Calculated properties

[MVS] Cs2MgCl4(100) surface in No. 139, film thickness 10.1 Å: electron affinity χ = 0.53 eV
[rVV10] RbNaMgO2, (001) film, thickness t ≈ 9 Å (ordered-cell indices): electron affinity χ = 2.14 eV
[vdW-DF-C09] YBiO4 in C2/c, (010) surface, 11.0 Å film: electron affinity χ = 5.81 eV
[AM05] Ga4NPAs2(100) surface in No. 121, film thickness 10.6 Å: electron affinity χ = 4.22 eV
[TASK] KRhSe2(10-10) surface in No. 164, film thickness 16.5 Å: electron affinity χ = 1.85 eV
[DFT-r2SCAN] YLuS3(110) surface in No. 63, film thickness 7.1 Å: electron affinity χ = 3.97 eV
[HSEsol] NaSbS2, (001) film, thickness ≈ 11 Å, Ag substituted for the outermost Na: electron affinity χ = 4.71 eV
[PBEsol+D3] GeO2(100) surface in No. 62, film thickness 4.8 Å: electron affinity χ = 4.56 eV
[r2SCAN+rVV10] ordered WSe0.5Te1.5 in No. 11, sheet, 1L (remark: doubtful): electron affinity χ = 3.84 eV
[DFT (LDA)] ordered CdS0.6Te0.4(100) surface in No. 44, film thickness 8.6 Å: electron affinity χ = 4.34 eV
[DFT-PBEsol] Sr2MnTeO6(100) surface in No. 87, film thickness 11.2 Å (remark: not the ground state): electron affinity χ = 4.45 eV
[HSE06+D3(BJ)] In2Te3 in No. 1, sheet, N = 3 layers (remark: doubtful): electron affinity χ = 5.28 eV
[DFT-r2SCAN] Sn3GeS4Se4, neutral Se vacancy (site 1 of 4) in a sheet, 36-atom cell: electron affinity χ = 5.15 eV
[TASK] GaAl2AsSb2(100) surface in No. 119, film thickness 8.5 Å: electron affinity χ = 3.59 eV
[DFT-HSE06] HgGe2S2(11-20) surface in No. 166, film thickness 5.4 Å: electron affinity χ = 3.97 eV
[EV93] Rb2SrSnTe4 in I-42m, (100) surface, 13.0 Å film: electron affinity χ = 3.40 eV